{"formula": "β-Si₃N₄(0001) substrate with reactive-site densities of 6.0 NH₂/nm² and 6.0 NH/nm²", "case": "reaction N-HfCl3* + NH3 → N-HfCl2(NH2)* + HCl (co-reactant's ligand exchange; following N-H* + HfCl4 → N-HfCl3* + HCl; the grafted Hf is bonded to one N and three NH2 of the surface), 1.50 nm² surface cell", "xc": "rev-vdW-DF2//r2SCAN+rVV10", "remark": "r2SCAN+rVV10 missed its lab check on barriers", "activation energy from the adsorbed state [eV]": 1.38, "ETS relative to separated reactants [eV]": 0.88, "reverse reaction barrier measured from an intermediate [eV]": 1.07, "Ea,overall incl. desorption (largest energy increase from any state to a later one) [eV]": 1.65}
{"formula": "Cl-covered Si(001)-2×1, strained by +3.0% in its plane", "case": "reaction H(g) + Cl* → HCl(g) (abstraction by a radical) at a surface Si atom, 2.51 nm² cell", "xc": "HSE06-D3(BJ)//r2SCAN+rVV10 with a CCSD(T) cluster correction", "remark": "r2SCAN+rVV10 missed its lab check on barriers", "activation energy from the adsorbed state [eV]": 0.51, "ETS relative to separated reactants [eV]": 0.50, "ΔE‡_rev (adsorbed products) [eV]": 1.08, "Ea,overall incl. desorption (largest energy increase from any state to a later one) [eV]": 0.51}
{"formula": "α-cristobalite SiO₂(101) with a single-silanol density of 4.9 × 10^14 cm⁻²", "case": "etch step (*CH2)(*O)2SiF + H(g) → (*O)2SiF• + *CH3 (H• breaking the Si-C back bond, from the C side; CH2 in place of one of the site's O neighbours), 1.63 nm² surface cell", "xc": "ωB97M-V//r2SCAN+rVV10 with a CCSD(T) cluster correction", "remark": "this method missed its lab check on barriers; semilocal DFT tends to lower or remove radicals' barriers", "activation energy from the adsorbed state [eV]": 1.50, "transition state energy with respect to the separated reactants [eV]": 1.50, "overall activation barrier (maximum energy increase from any state to a subsequent one) [eV]": 1.50}
{"formula": "H-covered Si(001)-2×1", "case": "reaction SnCl2(g) + H* → SnHCl2* (insertion in a surface bond) at a surface Ge atom next to Si, 2.36 nm² cell", "xc": "r2SCAN+rVV10", "remark": "not checked against measurements", "activation energy from the adsorbed state [eV]": 1.44, "TS energy relative to isolated reactants [eV]": 0.76, "Ea (reverse) [eV]": 1.46, "overall Ea (max. rise from any state to a later state) [eV]": 1.44}